* Bi₂MgZrO₆ in #146: r²SCAN effective mass of conduction electrons within the a–b plane 0.73 m_0, conduction-band effective mass along c 0.58 m_0
* PrTbH₂I₄ in #187: r²SCAN+rVV10 effective mass of conduction electrons within the a–b plane 1.4 m_0, conduction-band effective mass along c 0.74 m_0
* RbAgFe₂Br₈ in #147: r²SCAN+U+rVV10 effective mass of conduction electrons within the a–b plane 15 m_0, conduction-band effective mass along c 28 m_0
* Ca₁₁GaSb₉ in #45: r²SCAN+rVV10 m_e* along b 1.5 m_0, conduction-band effective mass along c 1.7 m_0, electron mass parallel to the a-axis 3.2 m_0
* CsGaSe₂-mC64: r²SCAN+rVV10 electron effective mass at 4° from the normal to the ab plane 0.42 m_0, electron effective mass perpendicular to that direction 0.23 m_0
* TlU(AsO₄)₂ in #164: r²SCAN+U effective mass of conduction electrons within the a–b plane 1.7 m_0
* SrCrP₂O₇ in #14: r²SCAN+U m_e* along b 4.0 m_0
* Tl₂TeO₂F₄ in #12: r²SCAN+rVV10 electron effective mass at 24° from the normal to the ab plane 0.66 m_0, effective electron mass m*_e (∥ [101̄]) 0.74 m_0, m_e* along b 3.1 m_0
* PbFe₃(CO₃)₄ in #5: r²SCAN+U electron effective mass along a direction 8° from [001] 3.8 m_0, m_e* along b 4.1 m_0, m_n* at 8° to the bc-plane normal 9.3 m_0
* CsCuAl₂Br₈ in #147: r²SCAN+rVV10 effective mass of conduction electrons within the a–b plane 0.38 m_0, conduction-band effective mass along c 0.36 m_0
* chalcopyrite CuBSe₂ in #122: r²SCAN effective mass of conduction electrons within the a–b plane 0.37 m_0, conduction-band effective mass along c 0.74 m_0
* Ca₂ZnFeSi₄O₁₂ in #5: r²SCAN+U effective electron mass m*_e (∥ [101̄]) 0.42 m_0, m_e* along b 0.44 m_0, electron effective mass at 23° from the normal to the ab plane 0.45 m_0
* Li₃NpS₄ in #13: r²SCAN conduction-band effective mass along c 3.8 m_0, m_e* along b 4.8 m_0
* C₅H₁₂ClNO in #14: r²SCAN+rVV10 m_e* along b 2.5 m_0, electron effective mass along an axis tilted 4 degrees from [101̄] 2.6 m_0, electron effective mass along an axis tilted 19 degrees from [101] 7.2 m_0
* Ag₂MnTeO₆ in #146: r²SCAN+U effective mass of conduction electrons within the a–b plane 0.57 m_0, conduction-band effective mass along c 0.93 m_0
* C₃₀H₃₆Cl₄Mn₂N₆ in #2: r²SCAN+rVV10 electron effective mass along an axis tilted 3 degrees from [11̄0] 5.9 m_0